First-principles data

Calculations on calcium titanate-type Al2MgO4 (+1% uniaxial strain along [001]) with G0W0+BSE yield a refractive index at 589 nm with excitons of 1.768. In the lab, unstrained Al2MgO4 (spinel, Fd-3m) shows a refractive index of 1.715 (single crystal, at 589 nm, pale pink gem).